DFT results

Within an independent-particle absorption spectrum with spin-orbit coupling (r²SCAN, with HSE06's shift), BiMg3Al5Te9 (space group P1, No. 1) (gap: HSE06, wavelength: 589, thickness: 500) is found to have a computed absorption onset relative to the band gap with spin–orbit coupling of 0.15 eV, a refractive index at 589 nm including spin-orbit coupling of 3.08 and an optical birefringence at λ = 589 nm with spin-orbit interaction of 0.116. Within r²SCAN+rVV10, CaAgSF (space group Ibam) is found to have a density of 4.86 g cm⁻³, a formation energy with respect to competing phases of 12 meV per atom and a cohesion energy of 4.59 eV/atom. A (012)-oriented surface of NaTaPd6 (space group Pmmn, No. 59) was studied in r2SCAN meta-GGA, where its work function equals 4.0 eV. Within r2SCAN meta-GGA, Zr3Nb2MnGe3 (space group Immm, No. 71) is found to have a net magnetic moment μ of 0.0 Bohr magnetons per atom. Within r2SCAN meta-GGA, La2PdPb6 (space group Fm-3m, No. 225) is found to have a shear modulus of elasticity of 3 GPa and a tensile modulus of 9 GPa. Within HSE06 hybrid DFT, PrAl3C3 (space group P-6m2, No. 187) (remark: 4f levels left out) is found to have a computed band-gap energy of 0.6 eV. Within r2SCAN meta-GGA, the (001) surface of Hf4Ti10N15 (space group P4/n) is found to have a γ_surf of 1.3 J m-2. Within r²SCAN+rVV10, the (102) surface of AgZn2InTe4 (space group I-42m) is found to have a γ_surf of 0.4 J m-2. tetragonal spinel Zn2GeO4 was studied in r²SCAN+rVV10, where its electron band mass equals 0.27 m0. NiSn3As4 (space group I-42m, No. 121) was studied in r²SCAN+rVV10, where its shear modulus of elasticity equals 26 GPa and its tensile modulus equals 70 GPa. Within r²SCAN+rVV10, CsNaLiSb (space group R-3m, No. 166) is found to have a density of 3.44 g cm⁻³, a formation energy with respect to competing phases of 50 meV per atom and a cohesion energy of 2.17 eV/atom. Ba2CaTeO6 (space group Fm-3m) was studied in r2SCAN meta-GGA, where its single-particle level of the hole polaron measured from the VBM equals 1.78 eV and its energy gain upon hole self-trapping equals 0.47 eV.